Calculated properties

| crystal | symmetry | system | theory | formation energy [eV] |
|---|---|---|---|---|
| In3PAsSb | P-4m2 | neutral P interstitial, 24-atom cell, from the pure elements | DFT-PBEsol | 1.9 |
| Y8CSe3S4 | No. 166 | neutral C-on-S antisite defect (site 2 of 2), 32-atom simulation cell, with respect to the elemental phases | DFT (r2SCAN) | 2.5 |